First-principles data

AlN in the flat-layer P6_3/mmc-type hexagonal structure (planarity imposed), with Zn on 16.7% and Hf on 16.7% of cation sites, film constrained in plane to the (0001) net of the wurtzite phase, equibiaxial strain +3%, alloy modeled by one Al32Zn8Hf8N48 SQS by HSE06 on r2SCAN+rVV10 geometries (remark: not checked against measurements) → highest occupied level with respect to that of the wurtzite film, using the anions for alignment 0.75 eV, conduction-band minimum (CBM) position vs. that of the WZ film, with energies lined up at the anions -0.51 eV
AlN in the flat-layer P6_3/mmc-type hexagonal structure (planarity imposed), with Zn on 16.7% and Ti on 16.7% of cation sites, film constrained in plane to the (0001) net of the wurtzite phase, equibiaxial strain +1%, alloy modeled by one Al32Zn8Ti8N48 SQS by HSE06 on r2SCAN+rVV10 geometries (remark: not checked against measurements) → highest occupied level with respect to that of the wurtzite film, using the anions for alignment 0.80 eV, conduction-band minimum (CBM) position vs. that of the WZ film, with energies lined up at the anions -0.36 eV